HfSeTe [#156], 2D slab, layer count 1 by DFT-PBE -> density of states within about 0.2 eV of the Fermi energy 0.211 states/eV per atom
TaMn2Al [Fm-3m] by DFT (LDA) -> net magnetic moment μ 0.49 μ_B/atom
W2S3Se [P-3m1], As substituting for Se, 1 in 6 by PBE+D3(BJ) -> lattice constant a 3.190 Å, unit cell dimension c 24.36 Å, avg. dopant–NN distance (3 neighbors) 2.540 Å, ΔV$_{atom}$/V$_{atom}$ -0.709 %
TiP-type hafnium phosphide, neutral antisite P on the Hf sublattice (P$_{\mathrm{Hf}}$), 32-site supercell, μ_Hf at the Hf-rich limit by r²SCAN+D3(BJ)-ATM+SOC (remark: doubtful: it includes the strain energy of another functional's geometry) -> ΔE$_f$ 7.06 eV
CsCl (cesium chloride), (001)-cut slab, ~11 Å thick by rSCAN -> electron affinity (EA) 0.86 eV
AgAlTe$_2$ (silver aluminum telluride) [#166], (11-20) slab, 8.2 Å thick by DFT-PBE -> mean distance to the closest neighbouring atom 2.638 Å, slab thickness d between the centres of the outermost atoms 10.84 Å, minimum interatomic distance 2.629 Å
zinc-blende AlP [F-43m], (110) surface, 9.7 Å film by HSE03 -> electron affinity (EA) 4.50 eV
In$_2$PSb (11-20) [#160], 6.6 Å thick by DFT-PBEsol -> electron affinity (EA) 4.60 eV
FeB-type zirconium monogermanide (010), 7.9 Å thick by DFT (LDA) -> density of states within about 0.2 eV of the Fermi energy 0.545 states/eV per atom
GeSi$_2$ (100) [#12], film thickness: 5.8 Å, termination: H by DFT-HSE06 -> calculated minimum direct band gap 2.253 eV
WTaSe$_4$ [#187], neutral Ta vacancy (V$_{\mathrm{Ta}}$), relative to the pure elements, supercell of 24 atoms by optB88-vdW (remark: doubtful: it includes the strain energy of another functional's geometry) -> ΔE$_f$ 3.46 eV
Zn$_3$HgCd$_2$Te$_6$ [#156], neutral antisite Te on the Zn sublattice (Te$_{\mathrm{Zn}}$) (site 1 of 3), relative to the pure elements, supercell of 36 atoms by DFT (LDA) (remark: doubtful: it includes the strain energy of another functional's geometry) -> ΔE$_f$ 2.14 eV
MoNbS$_4$ [#8], 2D slab, layer count 1 by PBE+D3(BJ) -> density of states within about 0.2 eV of the Fermi energy 0.494 states/eV per atom
Pb2SnS2Te [P3m1], (11-20) surface, 4.3 Å film by HSE03 -> calculated minimum direct band gap 1.881 eV
Sn$_3$GeSi$_2$ [#156] by DFT-PBE -> lattice constant a 4.327 Å, unit cell dimension c 10.59 Å
Pb2SSe [R-3m], (11-20) surface, 6.5 Å film by DFT-PBE -> mean distance to the closest neighbouring atom 2.926 Å, slab thickness d between the centres of the outermost atoms 4.300 Å, minimum interatomic distance 2.879 Å
WMo$_3$S$_5$Se$_3$ [#156], neutral antisite W on the Mo sublattice (W$_{\mathrm{Mo}}$) (site 3 of 3), supercell of 36 atoms by SCAN -> calculated largest spacing between adjacent energy levels near the Fermi level 0.714 eV, calculated gap between the highest occupied and lowest unoccupied levels 0.714 eV
InGaAl2O6 [Cm] by MACE-MPA-0 (machine-learned potential) -> K$_0$ 152 GPa
Fe$_4$SeTe$_3$ [#38] by PBE+D3(BJ) -> calculated band-gap energy 0.00 eV
ZrHf$_4$CN$_4$ [#8] by DFT-PBEsol -> lattice constant a 5.549 Å, b-axis lattice constant 3.204 Å, unit cell dimension c 13.19 Å
GaInNSb (11-20) [#160], 5.8 Å thick by PW91 (remark: doubtful) -> workfunction 4.58 eV
ReO3-type tungsten trioxide, N-for-O substitution (N$_{\mathrm{O}}$), 1/24 substitution by RPBE (remark: doubtful: it includes the strain energy of another functional's geometry) -> energy of substitution 4.61 eV
NiFeMn (11-20) [#156], 6.1 Å thick by DFT-PBE (remark: doubtful) -> density of states within about 0.2 eV of the Fermi energy 1.606 states/eV per atom
Mg6SeSTe4 [C2/m] by DFT-r2SCAN -> calculated largest spacing between adjacent energy levels near the Fermi level 0.959 eV, calculated gap between the highest occupied and lowest unoccupied levels 0.959 eV